Simulation summary

Compound	Space group	Theory	Result
ZnGa$_9$Al$_2$	No. 123	r²SCAN	interband ε2 (0.5 eV) 180; interband ε2 (0.75 eV) 74; interband ε2 (1 eV) 40; interband ε2 (1.25 eV) 24; interband ε2 (1.5 eV) 20; interband ε2 (2 eV) 16
BaAg$_2$SiSe$_2$S$_2$	No. 5	r2SCAN+rVV10	bulk over shear modulus 2.53; longitudinal sound speed 3.72 km/s; transverse sound speed 1.89 km/s; mean sound speed 2.12 km/s; Debye temperature 218 K; minimum lattice thermal conductivity 0.50 W/(m K)
C$_{40}$H$_{24}$N$_6$O$_8$Zn$_2$	No. 2	r2SCAN+rVV10 shifted to the HSE06 gap	onset of direct absorption at 1 per μm 3.69 eV; theoretical onset above band gap 0.11 eV; onset of direct absorption at 10 per μm 3.74 eV; direct absorption at 589 nm 0.00 per μm; efficiency of an ideal solar cell 0.5 μm thick by direct absorption 0.6 %
Ta$_2$Mn$_3$Ir	No. 166	r²SCAN	energy of formation -0.3 eV per atom